First-principles data

According to r²SCAN+rVV10, AuPuSe3Tl in No. 63 has a valence band effective density of states N_v at 300 K of 4.1e+19 cm⁻³, an E(VB) − E(VB−1) in the spin channel of the valence-band maximum of 0.01 eV and an energy separation between the spin-up and spin-down valence-band maxima of 0.10 eV.
According to r2SCAN, Y3Rh3Ga in Cmcm has a Bader volume averaged over Y sites of 15.9 Å³, a Bader volume averaged over Rh sites of 25.7 Å³ and a Bader volume averaged over Ga sites of 17.8 Å³.